Simulation summary

Within vdW-DF2, Sr4CrFeO6 [C2/m] (-1.6% uniaxial strain parallel to [001]) is found to have a net magnetic moment of 0.2 μB/atom. CaTlSn4 [Immm] was studied in r2SCAN, where its formation energy equals -0.2 eV/atom. Within PBEsol, Ba5Sb2OSe [P4/mmm] is found to have an elastic constant C33 of 71.17 GPa, an elastic constant C44 of 17.12 GPa, a Poisson's ratio (Hill average) of 0.262, a longitudinal speed of sound in a polycrystal of 3.546 km/s, a transverse speed of sound in a polycrystal of 2.014 km/s and an elastic Debye temperature of 202.2 K. Hf3Te4 [C2/m] (at 4.5 GPa) was studied in SevenNet-0 (machine-learned potential), where its volume equals 25 Å³/atom.